First-principles data

Crystal & Space group & Method & Remark & ΔH$_{mix}$ relative to In$_2$Ga$_2$AlSb$_5$ (Cm) and In$_2$Ga$_2$AlAs$_5$ (Cm) [meV per atom] \\
\hline
monoclinic In$_2$Ga$_2$AlSb$_2$As$_3$ & Cm & PBEsol+D3(BJ) & doubtful: it includes the strain energy of another functional's geometry & 3.402 \\